Calculated properties

rev-vdW-DF2 run on Cu(hfac)(vtms) adsorbed on Al-terminated θ-CuAl2(001) precovered with 1.6 CH3CH(CH2)CH3 per nm², 1.83 nm² cell, hfac: hexafluoroacetylacetonate, vtms: vinyltrimethylsilane, SiC5H12 (remark: the layer has a lower arrangement that the search missed) finished: Cu-O bond length within the adsorbate = 2.08 Å, longest O-C bond length within the adsorbate = 1.42 Å, longest C-F bond length within the adsorbate = 1.37 Å
RPBE on r2SCAN geometries run on NbN (P-6m2), Rh migration by the vacancy mechanism, on N's site, paired with a vacancy of N (remark: not checked against measurements) finished: solute-vacancy binding energy (positive if they attract) = 0.85 eV
DFT-r2SCAN run on a-In-Ga-O (cation ratio In:Ga = 2:1), O atom (bonded to 2 In and 2 Ga; 2.93 Å from the defect) at an O vacancy holding one H (charge +1; as H on metal; the missing O was bonded to 4 In; nearest metals In at 2.2 Å, In at 2.2 Å, In at 2.5 Å, In at 2.6 Å and Ga at 3.6 Å) (remark: not checked against measurements; a learned potential made the glass; without the cell's charged background, about 0.2 eV higher per unit of positive charge; with the core hole its sign may differ) finished: initial-state O 1s binding-energy shift (relative to its element's mean in the defect-free film) = 0.46 eV, initial-state O 1s binding-energy shift (relative to the same atom without the defect) = 0.05 eV
RPBE on rescaled r2SCAN geometries run on an extra Cl atom in amorphous Ru37Ta37N26, in one cell, at the highest saddle of the easiest endless path, with nearby atoms Ru 2.23, Ru 2.26, Ta 2.37, Ta 2.40, Ru 2.48, Ta 2.90 Å away, without zero-point energy (remark: not checked against measurements; an unconverged hop may be higher; for H in metallic glasses such barriers are mostly above the measured ones; a learned potential made the glass) finished: activation energy of permeation (per atom, from Cl2 gas) = 4.14 eV
ωB97M-V/SMD//B3LYP-D4 with no outer waters run on aqueous conversion of [Hg(C2H4NO2)2(H2O)2] (distorted octahedral, singlet, ligand bound by 2 amine N and 2 carboxyl O) to [Hg(C2H4NO2)2] (seesaw, singlet, ligand bound by 2 amine N and 2 carboxyl O), balanced by liquid water; ligand, in any protonation state: glycinate (remark: not checked against measurements) finished: standard Gibbs energy change at 25 °C = -16.3 kJ/mol
DFT-r2SCAN run on 3C-SiC (space group F-43m) with 1.56% of the Si atoms replaced by V (7.6×10²⁰ cm⁻³), neutral dopants in a periodic supercell, lattice constants fixed at the undoped r2SCAN values, -42m site symmetry, without SOC (remark: not checked against measurements; another form is close in energy, and other methods may prefer it) finished: theoretical mean energy of the majority-spin impurity band in the gap (above the valence band edge) = 1.22 eV, theoretical bottom of the majority-spin impurity band in the gap (above the valence band edge) = 1.15 eV, theoretical top of the majority-spin impurity band in the gap (above the valence band edge) = 1.28 eV, filling of the majority-spin impurity band in the gap = 100 %, share on V of the majority-spin impurity band in the gap = 82 %, share on V's neighbors of the majority-spin impurity band in the gap = 4 %
HISS run on zinc-blende indium phosphide (F-43m), In-site Pd, spin magnetic moments of 2 and 3 μB in charge states +1 and 0, respectively (remark: the same atoms are lower as another defect; the spin is unsure; such values missed their lab check) finished: vertical emission energy if radiative (electron capture at charge +1) = 1.48 eV, vertical photoionization energy (hole release from charge +1) = 0.25 eV
DD-RSH-CAM run on α-quartz GeO2 (P3121), interstitial Na (remark: a lower state may be missing; the host's gap may be too wide; this method missed its lab check) finished: transition level below conduction band (+1/0) = 0.29 eV
HSE06 on r2SCAN geometries run on a-In-Ga-O (cation ratio In:Ga = 1:5), O atom (neighbours Ga at 1.85 Å (which has 5 O), Ga at 1.87 Å (5 O), Ga at 1.88 Å (3 O); 5.05 Å from the defect) at an O vacancy holding one H (charge 0; as H on metal; the missing O was bonded to 3 Ga; nearest metals Ga at 2.1 Å, Ga at 2.3 Å, Ga at 2.5 Å, Ga at 3.2 Å and In at 3.4 Å) (remark: a learned potential made the glass; this form is never the stable one in HSE06) finished: net s spin on the atom (in its PAW sphere) = 0.004 electrons, net p spin on the atom (in its PAW sphere) = 0.051 electrons
DFT-HSE06 run on Al3InP4 (P-43m), Al-site Pd, ordered phase of the alloy finished: emission width at 300 K (electron capture at charge 0) = 0.27 eV
PBEsol ΔSCF on r2SCAN+rVV10 geometries run on clean m-HfO2(-111), surface Hf atom (bonded to 6 O, and to N of the adsorbate; 1.4 Å below the adsorbate-free surface's top heavy atom; one of 2 alike) beside intact adsorbed benzotriazole, adsorbate coverage of 0.76 per nm² (remark: its lab check passed, but had no case like this; its calibration, in a metal, may not carry over; at best metastable, as a reacted form is lower; less sure for a transition metal in a compound) finished: core-level Hf 4f7/2 binding energy (from the vacuum level of the adsorbate-free surface, calibrated to one measured line) = 21.35 eV
HSE06 on r2SCAN geometries run on single Ag interstitial in bond-switching amorphous SiO2 of ordinary density, q = 0, ensemble mean over amorphous models, lowest-energy site in each (remark: not checked against measurements; the glass is a bond-switching model) finished: solution energy (against a free Ag atom) = 0.06 eV
DFT (LDA) run on perovskite CaTiO3 with 1 In and 1 Ta both substituting for Ti per 8 formula units, lowest-energy config. found, stress = 0, SG P1, pseudocubic a ≤ b ≤ c, single domain, 0 K, const. strain (remark: the same calculation in r2SCAN+rVV10 missed its lab check; the cell is polar, so this may be a frozen ferroelectric's response; r2SCAN+rVV10 overestimates undoped CaTiO3's permittivity) finished: mean static permittivity = 138, static permittivity along a = 138, static permittivity along b = 184, static permittivity along c = 91.4
rev-vdW-DF2//r2SCAN+rVV10 run on bulk BaF2 (Fm-3m), etch reaction BaF2(s) + CH3OH(g) → BaF(OCH3)(g) + HF(g) (remark: only r2SCAN+rVV10 has a lab check's verdict) finished: overall reaction energy per atom removed = 4.41 eV
optB88-vdW//rev-vdW-DF2 run on surface reaction SiH2F_ads → SiH2_ads + F_ads on NiSi(010) terminated by both Ni and Si atoms (axis convention b < a < c) (remark: not checked against measurements; a bond is so stretched that an adsorbate may be little more than its pieces) finished: reaction energy (each species adsorbed separately) = -0.64 eV
optB88-vdW//rev-vdW-DF2 run on reaction Ru(Me-amd)2(CO)2* → Ru(Me-amd)2(CO)* + CO* on Ru(0001) precovered with 5.7 NH per nm², 1.59 nm² cell, Me-amd: N,N'-dimethylacetamidinate (remark: the same calculation in rev-vdW-DF2 missed its lab check on clean surfaces' barriers) finished: activation barrier from the adsorbed reactant = 0.24 eV, energy of the transition state relative to the gas-phase reactant = -3.04 eV
rev-vdW-DF2 run on reaction SiH2I2* → SiH2I* + I* on Si-terminated PtSi(011) (axes b < a < c) precovered with 6.3 I per nm², supercell area of 1.58 nm² (remark: this method missed its lab check on clean surfaces' barriers; the barrier may be too high, as the path starts above the reactants' lowest state; the layer rearranges into a higher form than its reference, and a lower one may exist; it binds differently on the clean surface) finished: energy of the transition state less that on the clean surface, both relative to the gas = 1.65 eV
CCSD(T)//ωB97X-D3(BJ) run on gas-phase dissociative ionization e⁻ + Y(vinyl)3 → Y(vinyl)2 + C2H3⁺ + 2 e⁻ (remark: not checked against measurements) finished: thermochemical threshold energy at 0 K = 12.17 eV
r2SCAN+rVV10 run on polar o-HfO2 with 12.5% of the cations replaced by Gd and 3.12% of the O sites left vacant as compensation, (001) film, equibiaxial strain -2%, one SQS realization (Hf28Gd4O62), lowest unconstrained path found for polarization switching in 32 f.u. (remark: not checked against measurements; the saddle is unconfirmed) finished: switching barrier = 42.7 meV per formula unit
PBEsol (partly with r2SCAN force constants) + T-matrix run on ZB gallium arsenide, Ga-site Sb, +1 charge state with 1 unpaired e⁻ (remark: not checked against measurements; the defect's scattering is probably a little low; a charged defect's resonance can depend on the cell's size; leaves out scattering by the defect's spin or reorientation; from a small supercell, whose images affect the defect strongly) finished: lowest resonant phonon-scattering frequency (sharp or broad, from the scattering phase shifts) = 1.4 THz
HISS run on Au substituting for Si near the interface between SiO2 and Si(001), located in Si, interface 1 at a distance of 3.6 Å (remark: one site in one model) finished: transition level above valence band of Si (+1/0) = 0.16 eV, transition level above valence band of Si (0/-1) = 0.67 eV
optB88-vdW//rev-vdW-DF2 run on N2 on Rh(111) with 1.9 preadsorbed MeCp ligands per nm², supercell area of 1.57 nm² (remark: the same calculation in rev-vdW-DF2 missed its lab check on clean surfaces) finished: adsorption energy (negative if bound) = -0.67 eV
DFT-PBEsol run on baddeleyite-type (P21/c) ZrO2 with La substituting 6.25% of the cations, dopant-compensating vacancies on 1.56% of the O sites and additional uncompensated vacancies on 3.12% of the O sites, 0 GPa, Zr30La2O61 quasirandom supercell, single configuration (remark: not checked against measurements) finished: energy relative to the polar Pca21 phase = -22.1 meV per formula unit
optB86b-vdW on r2SCAN geometries run on niobium disilicide (P6222), interstitial Na atom (remark: not checked against measurements; it pushes an atom of Si off its site) finished: solution energy (against bulk Na) = 5.88 eV
r2SCAN+rVV10 on rescaled PBEsol geometries run on (20-23) cobalt surface (P63/mmc), vicinal, unreconstructed, terrace plane: (10-11), terrace termination: short d_12, edge termination: lowest PBEsol energy, min. CN: 7 (Co) (remark: not checked against measurements; a single point with large forces left, so relaxing it would change the energy) finished: surface energy = 2.94 J/m2 [observed: Co (phase not stated): mean surface energy 2.282 J/m² (high temperature, printed temperature unit doubtful)]
DD-r2SCAN run on zinc-blende ZnS (F-43m), Na on Zn's site next to interstitial H, in its lowest form at each charge (remark: not checked against measurements) finished: relaxation volume (charge 0) = 15.3 Å³, slope of the formation energy with tensile biaxial strain in the (001) plane (charge 0) = -61 meV/%, slope of the formation energy with tensile strain under uniaxial stress along [110] (charge 0, minimum over orientations) = -51 meV/%, slope of the formation energy with tensile strain under uniaxial stress along [110] (charge 0, maximum over orientations) = -12 meV/%
rev-vdW-DF2 run on decomposition of adsorbed Ti(cyclo[CCHCHCHCHCH])(C6H6) to adsorbed Ti(C6H6) and adsorbed cyclo[CCHCHCHCHCH] on the Si/Ti termination of Ti5Si3(0001) (remark: this method puts whole depositions too far uphill; the program warned about an electronic state) finished: reaction energy (each species adsorbed separately) = 0.23 eV
DFT (LDA) run on tetragonal (P42/nmc) phase of ZrO2 doped with Al on 12.5% of cation sites, with 3.12% of the O sites vacant for charge compensation, epitaxially strained to the (111) plane of the polar phase at 0% biaxial strain, in its own lowest-energy orientation, single Zr28Al4O62 SQS (remark: not checked against measurements; the tetragonal cell is distorted, and is tetragonal only on average) finished: theoretical band gap (counting any defect levels) = 3.79 eV
ωB97M-V with measured sublimation enthalpies run on reaction Ir(hfac)(CO)2(g) + 3 CH3OH(g) → Ir(s) + 3/2 C2H2(g) + 7 CO(g) + 2 H2(g) + 6 HF(g), hfac: hexafluoroacetylacetonate (remark: this method missed its lab check) finished: reaction enthalpy at 298 K = 4.97 eV
rev-vdW-DF2 run on subsurface F interstitial in Si-terminated C49-TiSi2(021), axes a < c < b, the most weakly bound atom of an adsorbed layer of 4.9 F atoms/nm² (4 per cell), with the others left on the surface, most stable site up to 2.37 Å deep (remark: the real surface would probably be partly covered by its own adatoms; metastable, as a structure with a displaced host atom lies over 1 eV lower) finished: vibrational frequency of F in the fixed host (lowest of three modes) = 203 cm⁻¹, vibrational frequency of F in the fixed host (middle of three modes) = 236 cm⁻¹, vibrational frequency of F in the fixed host (highest of three modes) = 470 cm⁻¹
harmonic transition-state theory on r2SCAN+rVV10//rev-vdW-DF2 run on the reaction Mo(CH2CHCH2)Cp(CO)2* → Mo(CH2CCH2)Cp(CO)2* + H* on Mo(321) (remark: the same calculation in rev-vdW-DF2 missed its lab check on barriers; an adsorbate's ring lies on the surface, and has nearly left its metal; the barrier may be too low, as DFT didn't follow the whole path; the barrier may be far too high, as the path may not begin at the reactant's lowest pose) finished: log10 of the forward rate constant in s⁻¹ (200 °C) = 4.3, log10 of the forward rate constant in s⁻¹ (300 °C) = 5.9, log10 of the forward rate constant in s⁻¹ (400 °C) = 7.0
RPBE at r2SCAN's lattice run on m-zirconia, Sr-Cl pair (Sr_Zr–Cl_O), charge +3, at a 3-fold site of O, C1 symmetry, atom: the defect's Cl, with 4 O, 3 Zr and 1 Sr as neighbours finished: single-atom (Einstein) wavenumber (stiffest axis, with all other atoms held, 72-site cell, one k-point) = 459 cm-1